DFT results

crystal  space group  case  functional  remark  highest stable charge q [e]
ordered AlSb₀.₅As₀.₅  P4̄m2, tetragonal  Bi on the Al site, alloy with an ordered atomic arrangement  HSE06  a further charge may be stable; a charge may not be stable  2